Q: What does r²SCAN+D3(BJ)-ATM give for the (10-11) facet of SrOs<sub>2</sub>O<sub>6</sub> (P-31m) (10.2 Å film)?
A: The work function is 4.5 eV.

Q: What does HSE give for a thin film exposing the (0001) face of Ca<sub>2</sub>Mg<sub>4</sub>Zn (about 15 Å thick (on the ordered crystal's own axes), with Cd for the outermost Mg)?
A: The work function is 4.0 eV.

Q: What does GGA-PBEsol give for a (110) film of Y5Te (about 13 Å thick)?
A: The work function is 3.0 eV.

Q: What does r²SCAN give for the (110) facet of HfCu<sub>2</sub>In (Fm-3m) (4.5 Å film)?
A: The work function is 4.2 eV.

Task: estimate the HSE result for the (10-10) facet of Ca<sub>3</sub>Au<sub>2</sub>AgIn<sub>3</sub> (P-62m) (13.7 Å film).
Answer: work function 3.2 eV

Q: What does GGA-PBEsol give for the (001) facet of Cu<sub>2</sub>ZrTe<sub>3</sub> (C2/m) (21.4 Å film)?
A: The work function is 4.2 eV.

Task: estimate the r²SCAN+SOC result for the (100) facet of CaRh<sub>2</sub>Si<sub>2</sub> (I4/mmm) (6.1 Å film).
Answer: work function 4.3 eV

Task: estimate the N12 result for the (100) facet of Ti<sub>2</sub>RuSi<sub>2</sub> (P4/mbm) (9.2 Å film).
Answer: work function 4.0 eV

Q: What does r²SCAN give for the (110) facet of NbPd (P4/mmm) (7.9 Å film)?
A: The work function is 4.2 eV.

Q: What does N12 give for the (110) facet of Ca<sub>5</sub>Zn<sub>4</sub>Ga (P4/mmm) (10.2 Å film)?
A: The work function is 2.8 eV.

Q: What does HSE give for a thin film exposing the (0001) face of Fe<sub>2</sub>Co<sub>2</sub>Ge (about 12 Å thick (on the ordered crystal's own axes), with Mn for the outermost Fe) (remark: doubtful)?
A: The work function is 3.6 eV.

Task: estimate the r²SCAN-L result for a thin film exposing the (10-11) face of Fr<sub>2</sub>BiF<sub>6</sub> (about 8 Å thick (on the ordered crystal's own axes), with Br for the outermost F) (remark: doubtful).
Answer: work function 6.4 eV

Task: estimate the mBEEF result for the (010) surface of ScZrGe4 (Amm2) (7.6 Å film).
Answer: work function 4.4 eV

Q: What does PBEsol+D3 give for the (100) facet of BaZn<sub>2</sub>Si<sub>2</sub> (I4/mmm) (4.4 Å film)?
A: The work function is 3.1 eV.

Q: What does r²SCAN give for the (100) facet of CaPdAgSi<sub>2</sub> (I-4m2) (10.5 Å film)?
A: The work function is 4.1 eV.

Q: What does HISS give for the (010) facet of Sc<sub>6</sub>PAs<sub>5</sub> (C2/m) (11.4 Å film)?
A: The work function is 4.3 eV.

Q: What does HSE give for the (10-10) facet of Rh<sub>2</sub>In<sub>2</sub>Sn (P-3m1) (3.8 Å film)?
A: The work function is 4.2 eV.

Task: estimate the optPBE-vdW result for a thin film exposing the (10-10) face of Zr<sub>3</sub>Ir<sub>2</sub>PdAl<sub>3</sub> (about 12 Å thick (on the ordered crystal's own axes), with Ti for the outermost Zr).
Answer: work function 4.4 eV

Task: estimate the HSE result for the (11-20) surface of Sr6Rh2Ag (P-31m) (11.0 Å film).
Answer: work function 2.4 eV

Task: estimate the rev-vdW-DF2 result for a sheet of Ni2SnTe2 (P63/mmc) (3 layers).
Answer: work function 5.1 eV

Task: estimate the BEEF-vdW result for the (010) facet of Pb<sub>5</sub>CdS<sub>6</sub> (C2/m) (6.2 Å film) (remark: doubtful).
Answer: work function 4.5 eV

Task: estimate the N12 result for the (0001) facet of Mg<sub>3</sub>Hf<sub>3</sub>Zr (P6<sub>3</sub>/m) (7.4 Å film).
Answer: work function 3.8 eV

Q: What does r²SCAN give for the (010) facet of YIrSi (Pnma) (6.3 Å film)?
A: The work function is 4.0 eV.

Task: estimate the r²SCAN-L result for the (0001) facet of Mg<sub>3</sub>YZn<sub>3</sub> (P6<sub>3</sub>/m) (6.8 Å film).
Answer: work function 3.8 eV